Simulation summary

formula; space group; system; experimental value; method; remark; mean electron mass [m_e]
ordered Zn0.25Cd0.75Te0.25Se0.75; R3m; -; -; DFT-LDA; -; 0.05
Sr2Sc2O5; P4/mmm; -1% uniaxial strain along [100]; -; DFT-LDA; -; 0.75
ZnSiSbP; I212121; -; -; vdW-DF3-opt2; -; 0.11
HfSn2GeO8; Cmmm; -; -; MS1; -; 0.28
Y2SrSe4; P2/m; -; -; TASK; -; 0.48
C2H8N4O3; P21/c; at a pressure of 1 GPa; -; TASK; doubtful; 4.22
AlCa2LiSe4; I-4; -; -; rSCAN; -; 0.36
Ti4Sn3SrO12; Amm2; uniaxially strained by -1.5% along [010]; -; r2SCAN meta-GGA; doubtful; 1.34
strontium trisulfide; Aea2; under biaxial strain of +2.4% in the (001) plane; -; HSE06 hybrid DFT; doubtful: two programs disagree under PBEsol; 0.81
Sn2HfSSe5; P3m1; -; -; r2SCAN+rVV10; -; 0.40
Be2C3; Pnnm; -; -; DFT (PBEsol); -; 0.34
cadmium fluoride; Pnma; under biaxial strain of +2% in the (010) plane; unstrained CdF2 (Fm-3m): electron mass 0.4 m_e; BEEF-vdW; -; 0.36
C6H3Cl3; C2/c; at 1 GPa; -; r2SCAN+rVV10; -; 2.83
SnSi5Ge6; C222; -; -; DFT (PBEsol); -; 0.27
Al5In2P3As4; R3m; at a pressure of 2 GPa; -; DFT (PBEsol); -; 0.33
GeCl3F3Si; C2/m; -; -; HSE06+D3; -; 0.86